Computed values

At the PBEsol+DMFT level, FeTlAl (I4mm) (with the lattice vectors of FeGeAl) shows a largest long-lived d-shell local moment in the paramagnetic state of 0.500 Bohr magnetons, a largest unscreened (instantaneous) d-shell local moment of 1.699 Bohr magnetons and a quasiparticle mass renormalization of 1.823.

According to PBEsol+DMFT, Fe4PtNi (P6/mmm) ((0001) biaxial strain, ε = +1%) has a largest long-lived d-shell local moment in the paramagnetic state of 1.817 Bohr magnetons and a largest unscreened (instantaneous) d-shell local moment of 2.379 Bohr magnetons.

At the PBEsol+DMFT level, TaPd2Au (R-3m) shows a largest long-lived d-shell local moment in the paramagnetic state of 0.026 Bohr magnetons, a largest unscreened (instantaneous) d-shell local moment of 0.740 Bohr magnetons and a quasiparticle mass renormalization of 1.026.

At the PBEsol+DMFT level, Sc2Co2Zn (Immm) shows a largest long-lived d-shell local moment in the paramagnetic state of 0.166 Bohr magnetons, a largest unscreened (instantaneous) d-shell local moment of 1.397 Bohr magnetons and a quasiparticle mass renormalization of 1.284.

According to PBEsol+DMFT, Fe7Ga3 (C2/m) has a largest long-lived d-shell local moment in the paramagnetic state of 1.886 Bohr magnetons and a largest unscreened (instantaneous) d-shell local moment of 2.380 Bohr magnetons.

According to PBEsol+DMFT, Fe5Pb (P4/mmm) has a largest long-lived d-shell local moment in the paramagnetic state of 2.158 Bohr magnetons and a largest unscreened (instantaneous) d-shell local moment of 2.547 Bohr magnetons.

At the PBEsol+DMFT level, TaCoP (Pnma) shows a largest long-lived d-shell local moment in the paramagnetic state of 0.145 Bohr magnetons, a largest unscreened (instantaneous) d-shell local moment of 1.365 Bohr magnetons and a quasiparticle mass renormalization of 1.204.

According to PBEsol+DMFT, NbO (Pm-3m) (-1.5% strain applied along the [111] axis) has a largest long-lived d-shell local moment in the paramagnetic state of 0.115 Bohr magnetons, a largest unscreened (instantaneous) d-shell local moment of 1.581 Bohr magnetons and a quasiparticle mass renormalization of 1.129.

At the PBEsol+DMFT level, BaMn2Ge2 (I4/mmm) (+1% biaxial strain in the (001) plane) shows a largest long-lived d-shell local moment in the paramagnetic state of 2.535 Bohr magnetons and a largest unscreened (instantaneous) d-shell local moment of 2.991 Bohr magnetons.

According to PBEsol+DMFT, Ti6In6P2N (C2/m) has a largest long-lived d-shell local moment in the paramagnetic state of 0.142 Bohr magnetons, a largest unscreened (instantaneous) d-shell local moment of 1.618 Bohr magnetons and a quasiparticle mass renormalization of 1.179.

According to PBEsol+DMFT, Mn4N (Pm-3m) has a largest long-lived d-shell local moment in the paramagnetic state of 3.012 Bohr magnetons and a largest unscreened (instantaneous) d-shell local moment of 3.365 Bohr magnetons.

At the PBEsol+DMFT level, MnCoBi3 (Cmmm) shows a largest long-lived d-shell local moment in the paramagnetic state of 3.862 Bohr magnetons and a largest unscreened (instantaneous) d-shell local moment of 3.948 Bohr magnetons.

According to PBEsol+DMFT, MnCo4Ga3 (Pmmm) ((100) biaxial strain, ε = +0.8%) has a largest long-lived d-shell local moment in the paramagnetic state of 3.387 Bohr magnetons and a largest unscreened (instantaneous) d-shell local moment of 3.580 Bohr magnetons.

At the PBEsol+DMFT level, Fe5Co2Ni (Cmm2) shows a largest long-lived d-shell local moment in the paramagnetic state of 1.904 Bohr magnetons and a largest unscreened (instantaneous) d-shell local moment of 2.402 Bohr magnetons.

At the PBEsol+DMFT level, Co2TiSi2 (I4/mmm) shows a largest long-lived d-shell local moment in the paramagnetic state of 0.156 Bohr magnetons, a largest unscreened (instantaneous) d-shell local moment of 1.625 Bohr magnetons and a quasiparticle mass renormalization of 1.261.

According to PBEsol+DMFT, FeCo4In5 (P4/mmm) (-0.8% strain applied along the [110] axis) has a largest long-lived d-shell local moment in the paramagnetic state of 1.814 Bohr magnetons and a largest unscreened (instantaneous) d-shell local moment of 2.278 Bohr magnetons.

According to PBEsol+DMFT, BiVH6 (R-3) has a largest long-lived d-shell local moment in the paramagnetic state of 2.193 Bohr magnetons and a largest unscreened (instantaneous) d-shell local moment of 2.478 Bohr magnetons.

At the PBEsol+DMFT level, Sc2MnCuSi4 (Amm2) shows a largest long-lived d-shell local moment in the paramagnetic state of 1.350 Bohr magnetons and a largest unscreened (instantaneous) d-shell local moment of 2.199 Bohr magnetons.

According to PBEsol+DMFT, Rh (Fm-3m) has a largest long-lived d-shell local moment in the paramagnetic state of 0.136 Bohr magnetons, a largest unscreened (instantaneous) d-shell local moment of 1.326 Bohr magnetons and a quasiparticle mass renormalization of 1.226.

According to PBEsol+DMFT, Y3Fe2Au (P4/mmm) (with the lattice vectors of Y3Ru2Au) has a largest long-lived d-shell local moment in the paramagnetic state of 1.316 Bohr magnetons, a largest unscreened (instantaneous) d-shell local moment of 2.093 Bohr magnetons and a quasiparticle mass renormalization of 2.398.

At the PBEsol+DMFT level, infinite-layer CaCuO2 shows a largest long-lived d-shell local moment in the paramagnetic state of 0.218 Bohr magnetons, a largest unscreened (instantaneous) d-shell local moment of 0.789 Bohr magnetons and a quasiparticle mass renormalization of 1.978.

According to PBEsol+DMFT, Rb2FeF5 (P4/mmm) (+3% strain applied along the [001] axis) has a largest long-lived d-shell local moment in the paramagnetic state of 4.799 Bohr magnetons and a largest unscreened (instantaneous) d-shell local moment of 4.817 Bohr magnetons.

At the PBEsol+DMFT level, IrCo (Pm-3m) (with the lattice vectors of IrAl) shows a largest long-lived d-shell local moment in the paramagnetic state of 1.094 Bohr magnetons, a largest unscreened (instantaneous) d-shell local moment of 1.742 Bohr magnetons and a quasiparticle mass renormalization of 2.470.

At the PBEsol+DMFT level, HfNi6Sb (P4/mmm) shows a largest long-lived d-shell local moment in the paramagnetic state of 0.065 Bohr magnetons, a largest unscreened (instantaneous) d-shell local moment of 1.019 Bohr magnetons and a quasiparticle mass renormalization of 1.344.

At the PBEsol+DMFT level, Y2CoNi3Si4 (P-4m2) ((100) biaxial strain, ε = +1%) shows a largest long-lived d-shell local moment in the paramagnetic state of 0.343 Bohr magnetons, a largest unscreened (instantaneous) d-shell local moment of 1.424 Bohr magnetons and a quasiparticle mass renormalization of 1.293.

At the PBEsol+DMFT level, FeCuNi5 (Imm2) shows a largest long-lived d-shell local moment in the paramagnetic state of 2.363 Bohr magnetons and a largest unscreened (instantaneous) d-shell local moment of 2.651 Bohr magnetons.

At the PBEsol+DMFT level, CrSCl (Pmmn) ((001) biaxial strain, ε = -1%) shows a largest long-lived d-shell local moment in the paramagnetic state of 3.107 Bohr magnetons and a largest unscreened (instantaneous) d-shell local moment of 3.308 Bohr magnetons.

According to PBEsol+DMFT, Pt7Co (I4/mmm) (remark: not the ground state) has a largest long-lived d-shell local moment in the paramagnetic state of 1.886 Bohr magnetons and a largest unscreened (instantaneous) d-shell local moment of 2.008 Bohr magnetons.

According to PBEsol+DMFT, CrPt6Sn (P4/mmm) (with the lattice vectors of CrRh6Sn) has a largest long-lived d-shell local moment in the paramagnetic state of 3.073 Bohr magnetons and a largest unscreened (instantaneous) d-shell local moment of 3.415 Bohr magnetons.

At the PBEsol+DMFT level, Zr2PdSi2 (Immm) (+1% strain applied along the [010] axis) shows a largest long-lived d-shell local moment in the paramagnetic state of 0.013 Bohr magnetons, a largest unscreened (instantaneous) d-shell local moment of 0.795 Bohr magnetons and a quasiparticle mass renormalization of 1.006.

According to PBEsol+DMFT, MgNbPt2 (P4/mmm) has a largest long-lived d-shell local moment in the paramagnetic state of 0.107 Bohr magnetons, a largest unscreened (instantaneous) d-shell local moment of 1.731 Bohr magnetons and a quasiparticle mass renormalization of 1.075.

According to PBEsol+DMFT, CaNi3Si2 (P6/mmm) has a largest long-lived d-shell local moment in the paramagnetic state of 0.055 Bohr magnetons, a largest unscreened (instantaneous) d-shell local moment of 0.957 Bohr magnetons and a quasiparticle mass renormalization of 1.148.